HSE06-D3(BJ)//r2SCAN+rVV10 predicts that the ligand transfer O* + SO2Cl2 → O-SO2Cl* + Cl*, which hands Cl to a top W atom (originally bonded to 5 O) on WO3(001) (monoclinic phase, bare surface) (A = 1.08 nm² per surface cell) (remark: not checked against measurements) has an activation energy from the adsorbed state of 2.39 eV, an apparent activation barrier relative to the separated reactants of 1.54 eV, a reverse barrier of 2.36 eV and an overall energy barrier (largest energy rise from any state to any later state) of 2.39 eV. r2SCAN+rVV10//rev-vdW-DF2 predicts that the surface reaction Si2H6* → SiH3SiH2* + H* on CsCl-type RuSi (110), Ru/Si-terminated, carrying 14.4 Si per nm² beforehand (lateral cell area: 0.97 nm²) (remark: the same calculation in rev-vdW-DF2 missed its lab check on clean surfaces' barriers; it binds differently on the clean surface) has a transition-state energy relative to that on the clean surface, both referenced to the gas phase of 2.85 eV. LDA on r2SCAN+rVV10 geometries gives a Pca2_1 Hf0.5Zr0.5O2(111) ferroelectric capacitor with Ir(111) electrodes under short-circuit boundary conditions (6 cation planes thick, ordered alloy, fcc Ir strained to fit the film, abrupt single-domain model, polarization counted from cubic fluorite, with 1 O removed for each outermost cation at its top interface, polarized away from the top interface) (remark: the same calculation in HSE06 missed its lab check) a Φn (P pointing away from the interface) of 1.34 eV, a φBn at the interface where P points from the film into the electrode of 1.83 eV, a hole barrier Φh at the interface with negative bound polarization charge of 2.62 eV and an EF − EV at the interface that the polarisation points towards of 2.14 eV. DD-r2SCAN gives H_i-P_Si in alpha-quartz SiO2 (spin state with total moment 0 μB for defect charge +2 and 1 μB for defect charge +1) (remark: it has rearranged away from the named sites; one charge is never the lowest (negative U); the pair isn't bound at some charges) a double donor level (+/2+) above Ev of 5.43 eV and a double donor level (+/2+) below Ec of 5.15 eV.